Calculated properties

DFT (PBEsol) run on tetragonal MnPd8 (space group I4/mmm) finished: V/N = 14.4 Å^3/atom